Relaxed structures from a DFT study of these cases:
- tetrakis(dimethylamido)hafnium adsorbed on a full inhibitor layer of butanoic acid (bound by nPrCOOH + OH* → C4H7O2* + H2O; 5.0 per nm²) on amorphous HfO2 with 6.7 OH per nm²
- the reaction [C4H7O2]* + Hf(NMe2)4 → NMe2* + [C4H7O2]Hf(NMe2)3* (Hf(NMe2)4 = tetrakis(dimethylamido)hafnium) at a full inhibitor layer of butanoic acid (bound by nPrCOOH + OH* → C4H7O2* + H2O; 5.0 per nm²) on amorphous HfO2 with 6.7 OH per nm²
- the reaction Hf(NMe2)4 → HfC8H24N4(H)* (in which the surface's O-H bond parts, with what it took from the surface in brackets; Hf(NMe2)4 = tetrakis(dimethylamido)hafnium) at a full inhibitor layer of butanoic acid (bound by nPrCOOH + OH* → C4H7O2* + H2O; 5.0 per nm²) on amorphous HfO2 with 6.7 OH per nm²
- the reaction O-H* + Hf(NMe2)4 → O-Hf(NMe2)3* + HNMe2 (Hf(NMe2)4 = tetrakis(dimethylamido)hafnium) at a full inhibitor layer of butanoic acid (bound by nPrCOOH + OH* → C4H7O2* + H2O; 5.0 per nm²) on amorphous HfO2 with 6.7 OH per nm²
- tetrakis(dimethylamido)hafnium adsorbed on a full inhibitor layer of butanoic acid (bound by nPrCOOH + OH* → C4H7O2* + H2O; 5.0 per nm²), less one molecule per cell, on amorphous HfO2 with 6.7 OH per nm²
- the reaction Hf(NMe2)4 → HfC8H24N4(H)* (in which the surface's O-H bond parts, with what it took from the surface in brackets; Hf(NMe2)4 = tetrakis(dimethylamido)hafnium) at a full inhibitor layer of butanoic acid (bound by nPrCOOH + OH* → C4H7O2* + H2O; 5.0 per nm²), less one molecule per cell, on amorphous HfO2 with 6.7 OH per nm²
- the reaction O-H* + Hf(NMe2)4 → O-Hf(NMe2)3* + HNMe2 (Hf(NMe2)4 = tetrakis(dimethylamido)hafnium) at a full inhibitor layer of butanoic acid (bound by nPrCOOH + OH* → C4H7O2* + H2O; 5.0 per nm²), less one molecule per cell, on amorphous HfO2 with 6.7 OH per nm²
- the reaction [C4H7O2]* + Hf(NMe2)4 → NMe2* + [C4H7O2]Hf(NMe2)3* (Hf(NMe2)4 = tetrakis(dimethylamido)hafnium) at a full inhibitor layer of butanoic acid (bound by nPrCOOH + OH* → C4H7O2* + H2O; 5.0 per nm²), less one molecule per cell, on amorphous HfO2 with 6.7 OH per nm²

They can include metastable forms and reference structures, such as a clean host or a free molecule. Learned potentials proposed many of the starting structures, and made any amorphous part.

A slab (C32H74Hf29N4O69), relaxed in r2SCAN+rVV10 with the first 49 atoms held:
208
Lattice="11.0452 0 0 -0.3012 10.8186 0 0 0 35" pbc="T T F"
H 3.936 6.808 6
O 4.147 7.473 6.655
H 0.503 1.544 7.021
H 2.618 3.776 7.005
O 1.034 0.885 7.479
O 1.971 3.436 7.627
H 6.892 8.544 7.691
O 1.544 9.102 7.87
O 9.528 8.735 8.066
Hf 3.057 7.979 8.209
H 4.377 10.627 8.22
O 2.018 6.307 8.3
O 4.565 9.685 8.312
O 6.901 8.257 8.61
Hf -0.088 9.996 8.559
O 10.165 4.413 8.75
Hf 2.333 1.742 8.914
O 4.261 1.958 8.916
Hf 1.026 4.792 8.981
H 6.879 6.044 8.958
O 9.872 0.572 9.287
O 6.962 5.309 9.578
O 7.571 2.533 9.751
Hf 8.725 8.243 9.782
O 1.72 0.124 9.932
Hf 5.617 9.168 10.042
O 1.548 3.061 10.13
Hf 8.717 4.309 10.109
O 3.958 7.954 10.117
Hf 5.618 2.347 10.356
O 9.403 6.454 10.389
O 10.53 9.066 10.431
O 5.564 0.263 10.567
Hf 8.797 1.012 10.78
O 7.66 9.826 10.836
O 0.983 5.385 10.872
O 5.046 4.194 10.951
O 6.887 7.56 10.973
O 9.74 2.813 11.216
Hf 6.206 5.764 11.69
O 1.466 8.172 11.661
Hf 0.733 10.249 11.7
Hf -0.152 6.857 11.828
Hf 0.517 3.438 11.92
O 7.726 4.499 11.956
O 4.279 2.079 12.061
O 6.846 1.814 12.203
Hf 3.387 7.977 12.179
O 5.192 9.052 12.168
O 10.001 0.186 12.216
O 1.03 1.508 12.369
O 4.173 6.123 12.377
O 10.273 5.027 12.561
O 2.813 10.171 12.564
Hf 5.201 0.317 12.688
O 9.373 8.115 12.737
Hf 4.041 3.948 12.797
Hf 7.345 8.696 12.78
O 2.08 4.064 13.249
O 6.774 6.848 13.475
Hf 7.503 3.146 13.564
O 5.789 4.299 13.618
O 6.646 10.433 13.613
O 0.418 9.926 13.682
O 0.392 6.863 13.872
Hf 10.743 1.054 13.965
O 8.832 1.699 14.21
O -0.078 3.129 14.185
O 2.921 8.141 14.274
Hf 10.261 5.128 14.532
O 4.301 0.305 14.595
Hf 10.076 8.614 14.681
Hf 2.208 10.059 14.675
O 8.325 4.69 14.778
O 6.48 1.91 14.893
O 7.921 8.703 14.874
O 3.817 3.062 14.965
O 1.536 1.206 15.146
Hf 1.814 3.245 15.166
H 5.853 4.674 15.164
Hf 7.923 0.172 15.314
O 9.613 10.522 15.331
Hf 7.479 6.628 15.392
O 9.518 6.81 15.508
Hf 1.706 6.92 15.491
O 0.839 5.013 15.727
H 5.156 8.178 15.683
O 3.387 5.899 15.783
O 0.789 8.696 15.783
Hf 4.882 1.676 15.937
O 6.121 5.049 16.062
O 5.669 7.602 16.264
O 5.759 10.599 16.536
O 2.813 9.973 16.77
O 8.174 1.601 16.937
H 9.925 3.342 17.173
Hf 4.694 5.961 17.156
O 2.064 3.252 17.308
O 7.597 9.84 17.417
H 0.14 10.252 17.422
O 6.171 2.404 17.531
C 7.444 2.424 17.544
O 7.889 6.78 17.534
C 6.38 10.05 17.54
C 3.024 0.017 17.684
O 3.694 1.094 17.669
O 1.434 6.934 17.675
H 0.594 1.106 17.919
H 7.741 4.438 17.876
O 3.876 4.263 18.115
C 9.643 3.478 18.223
H 9.947 5.621 18.216
C 0.634 0.074 18.283
C 8.127 3.514 18.311
C 2.799 3.604 18.262
O 3.492 7.162 18.491
H 0.325 4.699 18.631
C 7.298 6.756 18.644
C 2.228 7.083 18.631
H 4.574 9.794 18.637
H 10.024 2.591 18.74
C 10.291 4.74 18.761
O 6.14 6.27 18.806
C 5.646 9.768 18.814
C 1.754 10.598 18.799
H 9.631 0.062 18.942
H 5.883 8.755 19.138
H 1.815 9.551 19.094
H 7.763 3.5 19.346
C 10.321 10.67 19.349
H 6.141 0.966 19.552
H 1.607 2.494 19.615
H 8.092 8.432 19.588
H 2.303 0.405 19.659
C 2.399 3.244 19.663
H 10.321 9.631 19.694
H 10.069 4.88 19.825
H 9.056 7.004 19.785
C 8.022 7.361 19.817
C 6.042 10.77 19.906
C 1.645 7.166 20.024
H 0.809 7.871 19.975
H 4.06 1.949 20.064
H 1.949 4.142 20.105
H 7.123 10.703 20.076
H 10.792 0.49 20.22
H 1.169 6.197 20.219
C 3.561 2.795 20.542
H 4.299 3.598 20.596
H 4.169 6.057 20.686
H 3.22 8.386 20.82
H 10.644 2.785 21.022
H 4.205 10.606 21.045
H 6.326 7.399 21.127
C 2.627 7.522 21.133
C 7.383 7.122 21.173
C 5.284 10.517 21.201
H 7.397 6.051 21.399
C 3.552 6.378 21.526
H 9.045 3.227 21.645
H 5.479 9.514 21.59
H 2.356 1.591 21.902
H 9.671 1.597 21.909
C 3.071 2.419 21.932
C 9.959 2.654 21.874
H 2.973 5.519 21.879
H 0.808 9.997 21.895
H 5.867 0.419 21.971
H 2.053 7.84 22.009
H 8.028 8.981 22.086
H 0.516 4.748 22.307
H 4.219 6.676 22.337
H 9.145 7.641 22.335
C 8.085 7.904 22.274
H 2.555 3.261 22.403
H 3.896 2.121 22.583
H 10.233 10.255 22.56
C 0.216 9.991 22.825
H 9.954 5.095 22.96
N 10.55 3.075 23.126
C 10.858 4.486 23.117
H 0.2 8.951 23.192
H 7.638 7.713 23.251
H 2.778 10.512 23.333
N 1.052 0.077 23.819
H 7.315 0.52 23.962
H 7.871 2.204 24.075
H 0.262 4.792 24.064
C 2.092 10.513 24.197
Hf 10.945 1.629 24.513
C 7.82 1.254 24.611
H 2.116 9.498 24.624
H 2.289 2.967 24.728
H 2.801 0.38 24.944
N 9.146 0.809 24.981
H 8.341 9.569 25.03
H 7.178 1.397 25.493
C 8.811 10.343 25.655
C 2.068 3.07 25.8
H 9.824 10.004 25.893
H 2.075 4.146 26.027
N 0.796 2.453 26.125
H 2.905 2.608 26.345
H 8.245 10.394 26.597
C 0.474 2.547 27.529
H 10.558 2.07 27.729
H 0.407 3.594 27.859
H 1.235 2.058 28.154

A slab (C32H74Hf29N4O69), relaxed in r2SCAN+rVV10 with the first 49 atoms held:
208
Lattice="11.0452 0 0 -0.3012 10.8186 0 0 0 35" pbc="T T F"
H 3.936 6.808 6
O 4.147 7.473 6.655
H 0.503 1.544 7.021
H 2.618 3.776 7.005
O 1.034 0.885 7.479
O 1.971 3.436 7.627
H 6.892 8.544 7.691
O 1.544 9.102 7.87
O 9.528 8.735 8.066
Hf 3.057 7.979 8.209
H 4.377 10.627 8.22
O 2.018 6.307 8.3
O 4.565 9.685 8.312
O 6.901 8.257 8.61
Hf -0.088 9.996 8.559
O 10.165 4.413 8.75
Hf 2.333 1.742 8.914
O 4.261 1.958 8.916
Hf 1.026 4.792 8.981
H 6.879 6.044 8.958
O 9.872 0.572 9.287
O 6.962 5.309 9.578
O 7.571 2.533 9.751
Hf 8.725 8.243 9.782
O 1.72 0.124 9.932
Hf 5.617 9.168 10.042
O 1.548 3.061 10.13
Hf 8.717 4.309 10.109
O 3.958 7.954 10.117
Hf 5.618 2.347 10.356
O 9.403 6.454 10.389
O 10.53 9.066 10.431
O 5.564 0.263 10.567
Hf 8.797 1.012 10.78
O 7.66 9.826 10.836
O 0.983 5.385 10.872
O 5.046 4.194 10.951
O 6.887 7.56 10.973
O 9.74 2.813 11.216
Hf 6.206 5.764 11.69
O 1.466 8.172 11.661
Hf 0.733 10.249 11.7
Hf -0.152 6.857 11.828
Hf 0.517 3.438 11.92
O 7.726 4.499 11.956
O 4.279 2.079 12.061
O 6.846 1.814 12.203
Hf 3.387 7.977 12.179
O 5.192 9.052 12.168
O 10.002 0.185 12.214
O 1.032 1.508 12.37
O 4.171 6.122 12.376
O 10.272 5.027 12.559
O 2.813 10.172 12.566
Hf 5.197 0.315 12.69
O 9.373 8.115 12.738
Hf 4.038 3.949 12.795
Hf 7.344 8.697 12.782
O 2.078 4.065 13.25
O 6.772 6.848 13.475
Hf 7.502 3.146 13.562
O 5.787 4.299 13.615
O 6.645 10.433 13.615
O 0.418 9.926 13.683
O 0.399 6.859 13.869
Hf 10.742 1.053 13.963
O 8.831 1.699 14.202
O -0.078 3.127 14.183
O 2.921 8.143 14.277
Hf 10.266 5.128 14.528
O 4.296 0.299 14.601
Hf 10.075 8.617 14.681
Hf 2.203 10.056 14.683
O 8.33 4.689 14.775
O 6.476 1.91 14.887
O 7.92 8.702 14.876
O 3.81 3.064 14.962
O 1.53 1.204 15.153
Hf 1.809 3.238 15.168
H 5.856 4.669 15.155
Hf 7.924 0.179 15.315
O 9.612 10.524 15.331
Hf 7.484 6.624 15.388
O 9.523 6.81 15.497
Hf 1.706 6.92 15.493
O 0.841 5.008 15.729
H 5.16 8.147 15.686
O 3.395 5.922 15.803
O 0.789 8.695 15.782
Hf 4.877 1.678 15.932
O 6.129 5.038 16.054
O 5.681 7.593 16.283
O 5.766 10.594 16.526
O 2.778 9.973 16.797
O 8.191 1.629 16.927
Hf 4.713 5.942 17.166
O 2.039 3.236 17.324
O 7.606 9.858 17.427
O 6.165 2.378 17.521
C 7.437 2.426 17.54
O 7.919 6.743 17.523
C 6.381 10.039 17.53
H 8.144 4.357 17.602
C 3.037 0.014 17.715
O 3.703 1.093 17.672
O 1.407 6.924 17.674
H 0.158 10.004 17.686
H 0.546 0.907 17.989
O 3.928 4.182 18.028
H 10.092 2.825 18.052
C 2.826 3.585 18.237
C 8.08 3.527 18.316
O 3.46 7.046 18.534
C 0.372 10.745 18.459
C 7.332 6.742 18.634
C 2.192 7.002 18.644
H 4.558 9.672 18.557
H 10.343 5.184 18.684
O 6.167 6.275 18.809
C 5.623 9.708 18.776
C 9.463 3.213 18.858
C 1.841 10.587 18.892
H 7.392 3.858 19.098
H 5.903 8.709 19.107
H 2.011 9.569 19.247
H 9.424 10.703 19.269
H 5.982 0.907 19.539
C 10.095 4.455 19.463
H 9.392 2.416 19.605
H 8.043 8.448 19.593
C 10.452 10.6 19.625
H 2.393 0.463 19.696
H 1.672 2.553 19.684
C 2.463 3.305 19.666
H 9.121 7.097 19.697
C 8.066 7.368 19.79
C 5.92 10.718 19.891
H -0.041 4.206 20.009
C 1.594 7.036 20.03
H 4.164 2.071 20.117
H 2.023 4.232 20.054
H 0.9 6.192 20.093
H 0.947 7.919 20.083
H 10.541 9.619 20.101
H 6.995 10.705 20.104
H 9.414 4.931 20.172
H 10.931 0.54 20.395
C 3.64 2.923 20.559
H 4.358 3.749 20.578
H 4.052 10.41 20.945
H 3.263 6.156 21.05
H 3.237 7.897 21.111
C 5.127 10.398 21.149
C 2.594 7.014 21.173
C 7.512 7.047 21.166
H 6.443 7.279 21.193
H 7.489 3.652 21.274
H 7.582 5.967 21.338
H 7.976 1.954 21.455
H 5.38 9.406 21.533
H 5.622 0.303 21.943
H 2.512 1.714 21.968
C 3.161 2.594 21.966
C 7.502 2.802 21.972
H 6.451 2.528 22.148
H 8.171 8.877 22.121
H 9.314 7.543 22.269
C 8.25 7.796 22.266
H 2.583 3.425 22.382
H 9.605 4.474 22.444
H 10.124 2.783 22.493
C 1.897 6.955 22.525
H 3.993 2.402 22.647
H 1.277 6.057 22.609
H 1.242 7.819 22.668
H 4.391 5.081 22.875
C 9.537 3.545 23.031
H 6.154 5.212 22.967
N 8.169 3.127 23.218
H 2.615 6.94 23.346
H 7.848 7.56 23.253
H 7.678 0.083 23.602
C 5.241 5.191 23.566
H 10.013 3.721 23.997
H 5.136 6.178 24.048
H 5.979 9.951 24.135
N 5.284 4.117 24.537
C 6.789 10.614 24.477
H 3.179 3.929 24.67
Hf 6.944 2.947 24.814
H 7.437 10.016 25.137
N 6.58 0.968 25.151
C 4.064 4.063 25.311
H 3.906 4.987 25.888
H 4.865 0.074 26.034
H 4.081 3.23 26.019
H 7.255 5.625 26.227
C 5.78 0.622 26.308
N 7.94 3.651 26.441
H 5.473 1.521 26.855
C 7.888 5.028 26.888
H 8.888 5.486 26.903
H 8.779 1.8 26.973
H 6.041 10.812 27.016
C 8.762 2.838 27.315
H 9.8 3.2 27.346
H 7.479 5.111 27.907
H 8.387 2.845 28.35

A slab (C32H74Hf29N4O69), relaxed in r2SCAN+rVV10 with the first 49 atoms held:
208
Lattice="11.0452 0 0 -0.3012 10.8186 0 0 0 35" pbc="T T F"
H 3.936 6.808 6
O 4.147 7.473 6.655
H 0.503 1.544 7.021
H 2.618 3.776 7.005
O 1.034 0.885 7.479
O 1.971 3.436 7.627
H 6.892 8.544 7.691
O 1.544 9.102 7.87
O 9.528 8.735 8.066
Hf 3.057 7.979 8.209
H 4.377 10.627 8.22
O 2.018 6.307 8.3
O 4.565 9.685 8.312
O 6.901 8.257 8.61
Hf -0.088 9.996 8.559
O 10.165 4.413 8.75
Hf 2.333 1.742 8.914
O 4.261 1.958 8.916
Hf 1.026 4.792 8.981
H 6.879 6.044 8.958
O 9.872 0.572 9.287
O 6.962 5.309 9.578
O 7.571 2.533 9.751
Hf 8.725 8.243 9.782
O 1.72 0.124 9.932
Hf 5.617 9.168 10.042
O 1.548 3.061 10.13
Hf 8.717 4.309 10.109
O 3.958 7.954 10.117
Hf 5.618 2.347 10.356
O 9.403 6.454 10.389
O 10.53 9.066 10.431
O 5.564 0.263 10.567
Hf 8.797 1.012 10.78
O 7.66 9.826 10.836
O 0.983 5.385 10.872
O 5.046 4.194 10.951
O 6.887 7.56 10.973
O 9.74 2.813 11.216
Hf 6.206 5.764 11.69
O 1.466 8.172 11.661
Hf 0.733 10.249 11.7
Hf -0.152 6.857 11.828
Hf 0.517 3.438 11.92
O 7.726 4.499 11.956
O 4.279 2.079 12.061
O 6.846 1.814 12.203
Hf 3.387 7.977 12.179
O 5.192 9.052 12.168
O 10.003 0.186 12.215
O 1.032 1.509 12.371
O 4.169 6.122 12.376
O 10.276 5.026 12.561
O 2.813 10.173 12.565
Hf 5.2 0.317 12.688
O 9.373 8.114 12.738
Hf 4.038 3.949 12.794
Hf 7.344 8.694 12.783
O 2.078 4.062 13.254
O 6.768 6.848 13.474
Hf 7.499 3.149 13.563
O 5.785 4.3 13.614
O 6.645 10.432 13.616
O 0.418 9.926 13.684
O 0.398 6.862 13.872
Hf 10.744 1.055 13.965
O 8.831 1.7 14.205
O -0.078 3.128 14.191
O 2.92 8.141 14.274
Hf 10.267 5.128 14.531
O 4.299 0.304 14.598
Hf 10.076 8.613 14.682
Hf 2.207 10.056 14.676
O 8.324 4.698 14.758
O 6.475 1.912 14.889
O 7.922 8.7 14.875
O 3.815 3.07 14.969
O 1.533 1.206 15.155
Hf 1.813 3.244 15.174
H 5.836 4.666 15.177
Hf 7.923 0.18 15.311
O 9.611 10.525 15.331
Hf 7.483 6.614 15.387
O 9.522 6.808 15.501
Hf 1.713 6.922 15.498
O 0.848 5.015 15.726
H 5.197 8.192 15.722
O 3.405 5.93 15.822
O 0.788 8.694 15.789
Hf 4.879 1.681 15.933
O 6.117 5.037 16.069
O 5.705 7.603 16.294
O 5.761 10.604 16.542
O 2.806 9.963 16.774
O 8.167 1.625 16.923
Hf 4.72 5.969 17.186
O 2.074 3.28 17.321
H 9.219 4.549 17.29
O 7.603 9.859 17.428
O 6.158 2.394 17.546
O 7.909 6.662 17.516
H 0.052 10.39 17.482
C 7.428 2.379 17.605
H 10.01 3.009 17.611
C 6.385 10.067 17.55
C 3.009 0.017 17.677
O 3.674 1.098 17.652
O 1.435 6.916 17.682
H 0.638 1.222 17.995
C 9.442 3.821 18.073
O 3.896 4.27 18.137
C 0.627 0.185 18.342
C 2.813 3.619 18.278
O 3.491 7.171 18.501
C 8.123 3.262 18.601
C 7.346 6.741 18.637
C 2.228 7.088 18.636
H 0.082 4.99 18.716
H 4.582 9.86 18.667
C 5.655 9.789 18.828
C 1.744 10.61 18.799
H 7.44 4.046 18.933
O 6.171 6.318 18.858
H 9.66 0.296 19.105
H 5.856 8.759 19.129
H 1.749 9.551 19.055
C 10.272 4.478 19.159
C 10.655 0.014 19.458
H 8.324 2.619 19.469
H 8.05 8.502 19.457
H 6.201 0.96 19.626
H 1.613 2.51 19.624
H 9.184 7.203 19.563
H 2.346 0.373 19.674
C 2.414 3.249 19.678
H 9.69 5.212 19.72
C 8.127 7.437 19.718
H 10.302 9.792 19.793
H 10.633 3.734 19.874
H 0.749 7.825 19.94
C 6.104 10.749 19.937
C 1.632 7.184 20.022
H 4.07 1.937 20.053
H 1.978 4.149 20.129
H 7.189 10.664 20.061
H 10.905 0.629 20.329
H 1.227 6.191 20.252
C 3.566 2.768 20.555
H 4.307 3.567 20.648
H 4.25 6.316 20.736
H 3.104 8.542 20.794
C 2.574 7.645 21.126
C 7.696 7.206 21.154
H 6.615 7.358 21.238
H 4.316 10.59 21.152
C 5.397 10.461 21.253
H 7.876 6.162 21.442
H 9.742 2.226 21.514
C 3.582 6.587 21.555
H 5.579 9.435 21.586
H 8.012 1.853 21.666
H 2.316 1.541 21.839
H 8.575 3.52 21.819
C 3.057 2.342 21.925
H 3.075 5.679 21.898
H 8.232 9.187 21.851
H 6.038 0.317 22.043
H 1.967 7.942 21.988
H 9.527 8.002 22
C 8.826 2.477 22.07
C 8.446 8.141 22.093
H -0.044 6.189 22.238
H -0.117 4.419 22.293
H 5.682 4.763 22.294
H 2.574 3.176 22.443
H 4.195 6.946 22.385
H 3.866 1.978 22.559
H 6.14 3.164 22.91
C 0.067 5.312 22.897
H 8.181 7.972 23.137
C 5.85 4.174 23.209
H 1.122 5.287 23.217
H 10.22 0.595 23.375
N 8.986 2.307 23.498
H 8.495 0.253 23.565
H 4.882 4.104 23.729
H 6.267 6.773 23.681
C 9.297 0.945 23.862
N 10.215 5.371 24.027
N 6.861 4.769 24.055
H 10.376 7.47 24.316
Hf 8.716 4.047 24.488
C 6.463 6.082 24.515
H 9.429 0.864 24.943
C 10.497 6.52 24.861
H 5.546 6.035 25.122
H 7.244 6.533 25.138
H 0.484 6.497 25.247
H 9.827 6.548 25.727
H 10.874 3.556 26.352
N 8.785 3.768 26.497
H 6.762 3.986 26.991
C 10.083 3.56 27.11
C 7.724 3.816 27.478
H 10.132 2.602 27.648
H 10.325 4.354 27.833
H 7.655 2.877 28.047
H 7.885 4.623 28.21

A slab (C24H50Hf28O69), relaxed in r2SCAN+rVV10 with the first 49 atoms held:
171
Lattice="11.0452 0 0 -0.3012 10.8186 0 0 0 30" pbc="T T F"
H 3.936 6.808 6
O 4.147 7.473 6.655
H 0.503 1.544 7.021
H 2.618 3.776 7.005
O 1.034 0.885 7.479
O 1.971 3.436 7.627
H 6.892 8.544 7.691
O 1.544 9.102 7.87
O 9.528 8.735 8.066
Hf 3.057 7.979 8.209
H 4.377 10.627 8.22
O 2.018 6.307 8.3
O 4.565 9.685 8.312
O 6.901 8.257 8.61
Hf -0.088 9.996 8.559
O 10.165 4.413 8.75
Hf 2.333 1.742 8.914
O 4.261 1.958 8.916
Hf 1.026 4.792 8.981
H 6.879 6.044 8.958
O 9.872 0.572 9.287
O 6.962 5.309 9.578
O 7.571 2.533 9.751
Hf 8.725 8.243 9.782
O 1.72 0.124 9.932
Hf 5.617 9.168 10.042
O 1.548 3.061 10.13
Hf 8.717 4.309 10.109
O 3.958 7.954 10.117
Hf 5.618 2.347 10.356
O 9.403 6.454 10.389
O 10.53 9.066 10.431
O 5.564 0.263 10.567
Hf 8.797 1.012 10.78
O 7.66 9.826 10.836
O 0.983 5.385 10.872
O 5.046 4.194 10.951
O 6.887 7.56 10.973
O 9.74 2.813 11.216
Hf 6.206 5.764 11.69
O 1.466 8.172 11.661
Hf 0.733 10.249 11.7
Hf -0.152 6.857 11.828
Hf 0.517 3.438 11.92
O 7.726 4.499 11.956
O 4.279 2.079 12.061
O 6.846 1.814 12.203
Hf 3.387 7.977 12.179
O 5.192 9.052 12.168
O 10.001 0.186 12.215
O 1.03 1.508 12.369
O 4.171 6.123 12.377
O 10.273 5.026 12.56
O 2.812 10.172 12.565
Hf 5.2 0.317 12.689
O 9.373 8.115 12.737
Hf 4.04 3.949 12.797
Hf 7.345 8.695 12.78
O 2.079 4.063 13.25
O 6.775 6.846 13.475
Hf 7.503 3.146 13.563
O 5.788 4.298 13.618
O 6.647 10.432 13.612
O 0.418 9.926 13.683
O 0.393 6.861 13.869
Hf 10.743 1.054 13.965
O 8.832 1.698 14.207
O -0.078 3.128 14.186
O 2.924 8.143 14.275
Hf 10.261 5.127 14.531
O 4.3 0.3 14.599
Hf 10.076 8.615 14.681
Hf 2.205 10.059 14.68
O 8.325 4.689 14.778
O 6.479 1.907 14.887
O 7.921 8.702 14.874
O 3.815 3.062 14.965
O 1.533 1.206 15.149
Hf 1.813 3.244 15.169
H 5.852 4.672 15.164
Hf 7.923 0.171 15.313
O 9.613 10.522 15.331
Hf 7.48 6.627 15.391
O 9.519 6.809 15.506
Hf 1.708 6.917 15.485
O 0.838 5.011 15.726
H 5.159 8.176 15.679
O 3.389 5.896 15.778
O 0.79 8.693 15.781
Hf 4.883 1.677 15.935
O 6.121 5.046 16.061
O 5.67 7.6 16.262
O 5.761 10.597 16.535
O 2.787 9.981 16.786
O 8.174 1.603 16.929
H 9.918 3.367 17.163
Hf 4.694 5.96 17.153
O 2.059 3.25 17.315
O 7.601 9.846 17.421
O 6.172 2.405 17.526
C 7.446 2.422 17.542
O 7.889 6.771 17.531
C 6.383 10.053 17.541
H 0.114 10.136 17.592
C 3.024 0.028 17.698
O 3.696 1.104 17.664
O 1.432 6.927 17.662
H 0.571 1.026 17.935
H 7.739 4.432 17.911
O 3.874 4.263 18.113
C 9.647 3.468 18.22
C 8.131 3.5 18.323
C 2.795 3.609 18.265
H 9.932 5.611 18.293
C 0.645 0.031 18.385
O 3.487 7.163 18.484
H 0.327 4.688 18.636
C 7.297 6.759 18.641
C 2.222 7.092 18.617
H 4.577 9.791 18.637
H 10.033 2.567 18.706
C 10.297 4.713 18.794
O 6.137 6.278 18.805
C 5.649 9.773 18.815
C 1.794 10.614 18.848
H 5.892 8.763 19.146
H 9.679 0.043 19.152
H 1.902 9.581 19.175
H 7.777 3.463 19.361
H 6.13 0.975 19.542
C 10.393 10.717 19.526
H 1.598 2.52 19.634
H 8.122 8.436 19.551
H 2.357 0.455 19.677
C 2.396 3.264 19.672
H 9.046 6.989 19.798
C 8.021 7.373 19.806
H 10.098 4.805 19.868
H 0.789 7.9 19.924
C 6.044 10.784 19.899
C 1.628 7.203 20.003
H 10.439 9.724 19.983
H 4.076 1.985 20.057
H 1.958 4.17 20.107
H 7.127 10.728 20.056
H 1.158 6.236 20.218
H 10.881 0.633 20.317
C 3.563 2.815 20.548
H 4.291 3.628 20.615
H 4.13 6.104 20.718
H 3.208 8.437 20.769
H 6.314 7.493 21.094
C 2.601 7.594 21.109
H 4.226 10.633 21.07
C 7.36 7.186 21.16
C 5.306 10.53 21.206
H 7.337 6.12 21.411
C 3.512 6.454 21.546
H 5.498 9.524 21.584
H 2.392 1.564 21.884
C 3.087 2.408 21.935
H 2.926 5.611 21.922
H 5.914 0.424 21.974
H 2.022 7.951 21.966
H 8.07 9.043 22.023
C 8.075 7.973 22.249
H 4.18 6.772 22.349
H 9.12 7.663 22.339
H 2.565 3.23 22.431
H 3.922 2.11 22.57
H 7.601 7.835 23.222
